Simulation summary

[r²SCAN] FeSrO2 [Cmcm] (remark: with a gain too small to trust): twist rate of the spin spiral = 660 ° per nm, spin-spiral period length 2π/q = 5 Å, canting angle from collinear alignment of the spin spiral's closest spins that rotate relative to each other = 86 deg
[r2SCAN+U] NiRh2O4 [Imma] (remark: with a gain too small to trust): twist rate of the spin spiral = 223 ° per nm, spin-spiral period length 2π/q = 16 Å, canting angle from collinear alignment of the spin spiral's closest spins that rotate relative to each other = 76 deg
[r²SCAN] Ir2Mn [P-3m1]: twist rate of the spin spiral = 880 ° per nm, spin-spiral period length 2π/q = 4 Å, canting angle from collinear alignment of the spin spiral's closest spins that rotate relative to each other = 60 deg
[r²SCAN] MgCuO2 [C2/m] (remark: with a gain too small to trust): twist rate of the spin spiral = 260 ° per nm, spin-spiral period length 2π/q = 14 Å, canting angle from collinear alignment of the spin spiral's closest spins that rotate relative to each other = 70 deg